formula & system & theory & remark & result \\
\hline
P-doped amorphous SiO2 (PSG) with eight Si atoms for every P atom (simulation cell Si$_{32}$P$_{4}$O$_{74}$) & reaction P-O + HCl → P-Cl + H-O of one molecule with one P-O bond, at one 1.58 Å bond picked for a low transition state, with the attacked P bonded to 4 O, and the leaving O to 1 P and 1 Si at an angle of 137° to the bond & rev-vdW-DF2 on r2SCAN+rVV10 geometries & not checked against measurements; the glass is a bond-switching model & E(pre-reaction complex) − E(empty glass) − E(free molecule) -0.08 eV \\
decomposition of adsorbed CHC to adsorbed CH and adsorbed atomic carbon on Al/Co-terminated CoAl(110) & - & harmonic transition-state theory on optB88-vdW//rev-vdW-DF2 & the same calculation in rev-vdW-DF2 missed its lab check on barriers & log10 of the forward rate coefficient in s⁻¹ at 200 °C -3.4; log10 of the forward rate coefficient in s⁻¹ at 300 °C -0.5; log10 of the forward rate coefficient in s⁻¹ at 400 °C 1.4; log₁₀(k_−1/s⁻¹), reverse step, per site with θ = 1 for each reacting adsorbate, T = 300 °C 0.6 \\
gas-phase dissociative ionization e⁻ + Ga(CH2tBu)Cl2 → GaCl2 + CH2tBu⁺ (rearranged) + 2 e⁻ & - & B2GP-PLYP-D3(BJ)//ωB97X-D3(BJ) & not checked against measurements & thermodynamic energy threshold E$_{thr}$ at 0 K 9.62 eV \\
free-standing Hf$_{0.5}$Zr$_{0.5}$O$_{2}$ slab (parent phase: monoclinic P21/c, orientation: (110), cation layers: 8) & Hf and Zr in alternate planes, in-plane lattice relaxed, with areas as cut, bare & r2SCAN+rVV10 & not checked against measurements & mean nearest-neighbor cation–anion distance in cation layer 1 from the surface (two-face average) 2.075 Å; mean nearest-neighbor cation–anion distance in cation layer 2 from the surface (two-face average) 2.130 Å; mean nearest-neighbor cation–anion distance in cation layer 3 from the surface (two-face average) 2.122 Å; mean nearest-neighbor cation–anion distance in cation layer 4 from the surface (two-face average) 2.128 Å \\